{"formula": "Hf4ZrTiN6", "sg": "P-1", "case": "Cl substituting for N (next to 6 Hf), 1 in 12", "xc": "HSE06 hybrid DFT", "DOS within ~0.4 eV of E_F [states/eV per atom]": 0.277}
{"formula": "Ca2La2InSnGe4", "sg": "P2/m", "xc": "WC", "DOS within ~0.4 eV of E_F [states/eV per atom]": 0.404}
{"formula": "TaMo2Si6", "sg": "C222", "case": "neutral Ta vacancy, 36-atom cell", "xc": "sX-LDA", "DOS within ~0.4 eV of E_F [states/eV per atom]": 0.271}
{"formula": "Ni₃PtFe₃Co", "sg": "#8", "xc": "DFT (PBEsol)", "DOS within ~0.4 eV of E_F [states/eV per atom]": 1.029, "spin polarisation in the vicinity of the Fermi level [%]": -46.95, "largest on-site spin moment [Bohr magnetons]": 2.707}
{"formula": "Co3GaAl3", "sg": "R-3m", "xc": "EV93", "DOS within ~0.4 eV of E_F [states/eV per atom]": 0.494, "spin polarisation in the vicinity of the Fermi level [%]": 16.03, "largest on-site spin moment [Bohr magnetons]": 0.285}
{"formula": "Mo₆W₅V", "sg": "#71", "xc": "MS0", "DOS within ~0.4 eV of E_F [states/eV per atom]": 0.475}
{"formula": "In₂Au", "sg": "#225", "case": "titanium-on-indium substitution, dopant: Ti, 25%", "xc": "HISS", "DOS within ~0.4 eV of E_F [states/eV per atom]": 0.356}
{"formula": "CuLa₆Se₅", "sg": "#12", "case": "neutral selenium-site vacancy (site 3 of 3), simulation box of 36 atoms", "xc": "DFT (PBEsol)", "DOS within ~0.4 eV of E_F [states/eV per atom]": 0.713}